Simulation summary

When ordered Ba0.5Sr1.5AuO2I in #8 is calculated with HSE (remark: doubtful: it includes the strain energy of another functional's geometry), the energy of mixing from Ba2AuO2I and Sr2AuO2I in the R-3m structure is 5.703 meV/atom.